| Formula | Space group | System | Method | Result |
|---|---|---|---|---|
| trigonal Mo<sub>3</sub>W<sub>8</sub>Ga<sub>6</sub>Te<sub>5</sub>Se<sub>6</sub>S<sub>17</sub> | P3 | - | HSE06 | calculated direct gap E<sub>g</sub>^dir 0.95 eV |
| LiGaGe2Si5As2 | P1 | (001) surface | r²SCAN+rVV10 | γ<sub>surf</sub> 0.57 J/m2 |
| tetragonal SnB<sub>2</sub>F<sub>8</sub> | I4/m | - | HSE06+D3 | calculated E<sub>gap</sub> 7.30 eV |
| tetragonal ZnCuLi<sub>4</sub>Si<sub>2</sub> | P-4m2 | - | r2SCAN | ΔE<sub>f</sub> -0.30 eV per atom |
| rhombohedral Nb<sub>3</sub>ZrO<sub>6</sub> | R-3 | - | r2SCAN | volume 14.1 Å3/atom |
| monoclinic TiCuO<sub>3</sub> | C2/m | - | r²SCAN+U | maximum local moment m<sub>max</sub> 0.68 μB; saturation magnetic polarisation J<sub>s</sub> 0.00 T; energetic preference for ferromagnetism over the lowest-lying alternative ordering -4 meV per magnetic atom |
| tetragonal CuRh<sub>3</sub>La<sub>2</sub>Ge<sub>4</sub> | P-4m2 | - | r2SCAN | net magnetization 0.00 μB/atom |
| trigonal Al<sub>2</sub>SeO<sub>6</sub> | P-31m | - | r2SCAN | modulus of rigidity (G) 191 GPa; Young modulus 457 GPa |
| NdNi2Sb2 | I4/mmm | - | r²SCAN, from the optical spectrum | free-carrier plasma frequency ω<sub>p</sub> 4.38 eV |
| InSiSe3 | R-3 | - | HSE06 | calculated direct gap E<sub>g</sub>^dir 2.11 eV |
| cubic RuRe<sub>3</sub>W<sub>4</sub> | Im-3m | - | HSE06 | ΔE<sub>f</sub> 0.10 eV per atom |
| hexagonal Al<sub>3</sub>BeMgB<sub>7</sub> | P-6m2 | - | r2SCAN | calculated density 2.95 g/cm3; formation energy with respect to competing phases 117 meV/atom; energy of cohesion 4.98 eV per atom; DOS(E<sub>F</sub>) 0.15 per eV per atom |